crystal; symmetry; case; theory; remark; result; expt.
Hf₂Sb₃Te; Pnnm; -; r²SCAN; -; "calculated density 9.56 g/cm3; energy above the convex hull of competing phases 115 meV atom⁻¹; cohesive energy Ec 4.26 eV per atom; Fermi-level density of states 0.37 per eV per atom"; -
Mn₂Fe₅Al; P4/mmm; neutral Fe vacancy; r²SCAN; -; ΔM_tot per vacancy -1.87 μ_B; -
LiCN; Pnma; -; r²SCAN; -; "calculated density 1.04 g/cm3; energy above the convex hull of competing phases 311 meV atom⁻¹; cohesive energy Ec 4.98 eV per atom"; density 1.0755 g/cm³ (orthorhombic)
Sc2Pd; Fd-3m; (111) surface; PET-MAD, on structures that it relaxed and DFT didn't; on the Sc side of (111), C next to Pd and Sc, O to Sc; "ΔE‡(CO* dissociation, MLIP//MLIP) 0.04 eV; co-adsorption energy of neighbouring CO fragments from a machine-learning interatomic potential at its own optimised geometries -5.08 eV"; -